DFT results

## third transition state in the aqueous cleavage of the Si-O bond of Si(OSiH3)2(NH2)-OSiH3 (a cluster model of silicon oxynitride) by acid hydrolysis with H3O⁺, 3 further explicit waters, etchant at 1 mol/L, associative path; at this point: H transfer
B3LYP-D4/C-PCM results
length of the Si–O bond to the leaving group: 1.840 angstrom
imaginary-mode frequency ν_i (magnitude): 520 cm^-1

## the first intermediate in the aqueous cleavage of the Si-O bond of Si(OSiH3)F2-OSiH3 (a cluster model of SiO2) by HF with HCl, 3 further explicit waters, etchant at 1 mol/L, its parts already together, associative path; at this point: adduct
B3LYP-D4/C-PCM results
length of the Si–O bond to the leaving group: 1.680 angstrom

## second transition state in the aqueous cleavage of the Si-O bond of SiF3-OB(OH)2 (a cluster model of borosilicate glass) by H3PO4, 3 further explicit waters, etchant at 1 mol/L, associative path; at this point: Si-O forms and H transfer
B3LYP-D4/C-PCM results
length of the Si–O bond to the leaving group: 1.670 angstrom
imaginary-mode frequency ν_i (magnitude): 56 cm^-1
silicon–oxygen separation along the forming bond: 2.882 angstrom
forming bond–leaving group bond angle: 75 °

## first intermediate in the aqueous cleavage of the Si-O bond of Si(OH)2-O in the ring Si(OH)2O(SiH2O)4 (a cluster model of SiO2) by water (helped by H3PO4), 3 further explicit waters, etchant at 1 mol/L, associative path; at this point: adduct
B3LYP-D4/C-PCM results
length of the Si–O bond to the leaving group: 1.649 angstrom